DFT results

Crystal; Symmetry; System; Theory; Remark; Result
FeCo3; I4/mmm; neutral Fe vacancy, 32-atom cell; DFT (r2SCAN); -; "DOS within ~0.4 eV of EF 0.773 states/eV per atom; spin polarization around the Fermi energy -66.90 %; total spin moment per cell 63 μB; highest spin magnetic moment among all atomic sites 2.932 μB"
monoclinic Pd2InO4; C2/c; Sn at the In position, 1 out of 4; DFT (r2SCAN); -; DOS within ~0.4 eV of EF 0.187 states/eV per atom
monoclinic Cu2RuPtZn; C2; -; hybrid DFT (HSE06); -; "DOS within ~0.4 eV of EF 0.551 states/eV per atom; E_mix (ref. Cu3PtZn and Ru3PtZn, both C2/c) 162.7 meV atom⁻¹"
hexagonal ZrPtAl; P-62m; -; optB88-vdW; -; DOS within ~0.4 eV of EF 0.610 states/eV per atom
cubic MgIrCuAl; F-43m; neutral Al vacancy, supercell of 32 atoms; DFT-PBEsol; doubtful; DOS within ~0.4 eV of EF 0.320 states/eV per atom
orthorhombic TiMoSi; Pnma; Re at the Mo position, 1 out of 8; DFT (r2SCAN); -; DOS within ~0.4 eV of EF 0.518 states/eV per atom
hexagonal Y2TeS; P63/mmc; neutral native Te interstitial, supercell of 32 atoms; r²SCAN+SOC; -; DOS within ~0.4 eV of EF 0.313 states/eV per atom
monoclinic Pd6Cu2Ge; C2/m; -; r²SCAN+D3(BJ)-ATM; -; DOS within ~0.4 eV of EF 0.511 states/eV per atom
orthorhombic Ti2WMoTe8; Pmm2; -; hybrid DFT (HSE06); -; DOS within ~0.4 eV of EF 0.420 states/eV per atom
hexagonal ZrNb2N3; P-6m2; O at the N position (site 1 of 3), 1 out of 24; DFT (r2SCAN); -; DOS within ~0.4 eV of EF 0.294 states/eV per atom
monoclinic Hf4Ni3Au; Pm; -; HSE12s; -; DOS within ~0.4 eV of EF 0.529 states/eV per atom
SrMgAu5; I-4m2; -; hybrid DFT (HSE06); -; DOS within ~0.4 eV of EF 0.285 states/eV per atom
cubic yttrium hexaboride; Pm-3m; -; rev-vdW-DF2; -; DOS within ~0.4 eV of EF 0.124 states/eV per atom
rhombohedral WSi4C5; R3m; P at the C position (site 1 of 5), x_P = 20%; DFT (r2SCAN); doubtful: the average over energy may be far from the value at the Fermi level itself, and can even change the other way; DOS within ~0.4 eV of EF 0.174 states/eV per atom
trigonal CrTiHfN3; P3m1; neutral Ti vacancy, supercell of 24 atoms; vdW-DF2; not the ground state; "DOS within ~0.4 eV of EF 0.266 states/eV per atom; spin polarization around the Fermi energy -9.46 %; total spin moment per cell 10.22 μB; highest spin magnetic moment among all atomic sites 2.553 μB"
3R-lithium titanium disulfide; R-3m; -; DFT (r2SCAN); -; DOS within ~0.4 eV of EF 0.545 states/eV per atom
monoclinic Rh3Bi2Se2; C2/m; P at the Se position, x_P = 25%; DFT (r2SCAN); -; DOS within ~0.4 eV of EF 0.467 states/eV per atom
orthorhombic UNi2As2; Cmme; Co at the Ni position (5-fold site), 1 out of 12; DFT-PBEsol; -; "DOS within ~0.4 eV of EF 1.494 states/eV per atom; spin polarization around the Fermi energy 67.09 %; total spin moment per cell 12.79 μB; highest spin magnetic moment among all atomic sites 2.000 μB"
orthorhombic Ca2IrO4; Cmmm; neutral O vacancy (5-fold site), supercell of 28 atoms; DFT (r2SCAN); -; DOS within ~0.4 eV of EF 0.464 states/eV per atom
RhCu8; I4/mmm; -; TM; -; DOS within ~0.4 eV of EF 0.481 states/eV per atom
Ba6Bi3O2; I4/mmm; -; DFT-PBEsol; -; DOS within ~0.4 eV of EF 0.638 states/eV per atom
K2NbRuO6; Fm-3m; neutral O vacancy, 30-atom cell; DFT (r2SCAN); -; DOS within ~0.4 eV of EF 0.462 states/eV per atom
cubic Co8Ga7Ni; Fd-3m; two widely spaced dopants; r²SCAN+rVV10; -; "DOS within ~0.4 eV of EF 0.603 states/eV per atom; spin polarization around the Fermi energy -5.35 %; total spin moment per cell 10.66 μB; highest spin magnetic moment among all atomic sites 1.124 μB"
tetragonal Sn2Si3C2Ge3; I-4m2; Ga at the Si position (next to 4 C), 1 out of 15; BEEF-vdW; -; DOS within ~0.4 eV of EF 0.097 states/eV per atom